Computed values

* 4H-SiC, C-on-Si antisite adjacent to an interstitial O atom, 4H polytype, charge 0, on the Si site with 4 C at 1.88 to 1.89 Å and the C site with 4 Si at 1.88 to 1.90 Å: DFT (r2SCAN) (remark: such values missed their lab check) initial-state C 1s core-level binding energy shift relative to the pristine crystal for an atom 0.8 Å from the defect center 1.62 eV, initial-state C 1s core-level binding energy shift relative to the pristine crystal for an atom 1.2 Å from the defect center 3.19 eV, initial-state C 1s core-level binding energy shift relative to the pristine crystal for an atom 2.0 Å from the defect center 0.88 eV, initial-state C 1s core-level binding energy shift relative to the pristine crystal for an atom 2.3 Å from the defect center 0.82 eV, initial-state C 1s core-level binding energy shift relative to the pristine crystal for an atom 2.6 Å from the defect center 0.66 eV, initial-state C 1s core-level binding energy shift relative to the pristine crystal for an atom 2.8 Å from the defect center -0.14 eV